Computed values

La3Rh2CdGa2 [Amm2]; DFT (LDA); ΔHf: -0.60 eV/atom
PdSi4 [Ccce]; DFT-PBEsol; ΔHf: -0.10 eV/atom
Ti2NbVO8F2 [Cm]; AM05 (remark: doubtful: it includes the strain energy of another functional's geometry); ΔHf: -2.87 eV/atom
Sr2ScAuO6 [Fm-3m]; SCAN; ΔHf: -2.42 eV/atom
ordered Ta0.5Nb0.5Se4 [P422]; DFT-PBEsol; ΔHf: -0.57 eV/atom
TiMoTaC3 [C2/c]; MS-PBEl (remark: doubtful: it includes the strain energy of another functional's geometry); ΔHf: -0.48 eV/atom
Hf3Cu2AgS8 [R-3m]; PET-OMat-S (machine-learned potential); ΔHf: -1.04 eV/atom
V2TiReS8 [Pm]; DFT (r2SCAN) (remark: doubtful: it includes the strain energy of another functional's geometry); ΔHf: -1.03 eV/atom
Sr3VN3 [Cmcm]; BLYP (remark: doubtful: it includes the strain energy of another functional's geometry); ΔHf: -1.29 eV/atom
HgMn3Se3Te [P3m1]; DFT-PBEsol (remark: not the ground state); ΔHf: -0.12 eV/atom
ordered Ga0.5In0.5P [P3m1]; DFT-PBEsol; ΔHf: -0.26 eV/atom
HfH2Se2 [C2/m]; DFT (r2SCAN) (remark: doubtful: it includes the strain energy of another functional's geometry); ΔHf: -0.93 eV/atom
Pb3Hg2S4Se [I-4m2]; hybrid DFT (HSE06); ΔHf: -0.29 eV/atom
ZrGeSiN4 [Imma]; DFT-PBEsol; ΔHf: -0.72 eV/atom
Cu2Ga3Sn [Cmmm]; hybrid DFT (HSE06); ΔHf: 0.11 eV/atom
Ca2MgAg4In3 [P-4m2]; DFT (r2SCAN); ΔHf: -0.27 eV/atom
Mg3S2Se [P63mc]; PET-OMat-S (machine-learned potential); ΔHf: -1.36 eV/atom
Pt3Ni2CuAl6 [Cmmm]; DFT (LDA) (remark: doubtful: it includes the strain energy of another functional's geometry); ΔHf: -0.74 eV/atom
Y6SiGe5 [C2]; DFT-PBEsol; ΔHf: -0.96 eV/atom
Pd2AgSb [P4/mmm]; DFT (r2SCAN); ΔHf: -0.25 eV/atom
full-Heusler FeCo2In; BEEF-vdW; ΔHf: 0.07 eV/atom
CoRhPtNi [Pmmm]; OFR2 (remark: doubtful: it includes the strain energy of another functional's geometry); ΔHf: -0.02 eV/atom
InAuS [R-3m]; DFT-PBEsol; ΔHf: 0.01 eV/atom
ordered PbS0.4Se0.2Te0.4 [I4mm]; DFT-PBEsol; ΔHf: -0.42 eV/atom
NaMnSb2 [P4/nmm]; PET-OMat-S (machine-learned potential); ΔHf: -0.03 eV/atom
ordered MnCo2Sn0.75Si0.25 [R-3m]; DFT-PBEsol; ΔHf: -0.18 eV/atom
Pb2Cd3SeTe4 [Cm]; DFT (r2SCAN); ΔHf: -0.47 eV/atom
CaNiSi2 [P63/mmc]; DFT-PBEsol; ΔHf: -0.64 eV/atom
HfMoSn2S8 [C2/m]; AM05 (remark: doubtful: it includes the strain energy of another functional's geometry); ΔHf: -0.69 eV/atom
Fe6BSi2 [P-62m]; AM05 (remark: doubtful: it includes the strain energy of another functional's geometry); ΔHf: -0.43 eV/atom
Ba2SrCl6 [P-62m]; AM05 (remark: doubtful: it includes the strain energy of another functional's geometry); ΔHf: -2.49 eV/atom
Sr2Au6Pb [Fm-3m]; WC (remark: doubtful: it includes the strain energy of another functional's geometry); ΔHf: -0.42 eV/atom